DFT results

formula	space group	system	theory	calculated band gap [eV]
AgS2	Pa-3	(001) surface, 12.2 Å film	HISS+SOC	0.00
Fe8N	I4/mmm	-	HISS	0.00